Computed values

cubic SrTiO3 (Pm-3m) with La on 6.25% of the Sr sites (1.0×10²¹ cm⁻³), periodic array of neutral dopants, at the undoped r2SCAN lattice, site symmetry m-3m by r²SCAN (remark: not checked against measurements; forms that distort the whole host were lower) => mean bond distance between the lanthanum atom and its first neighbours 2.716 angstrom, displacement of the La atom from its ideal lattice site 0.00 angstrom, mean nearest-neighbour distance at the substitution site in the pristine host 2.762 angstrom